DFT results

Formula & Case & Theory & Mean ε$_{trans}$ [%] \\
\hline
wurtzite indium phosphide & +3% axial strain in the [0001] direction & PBE & -0.577 \\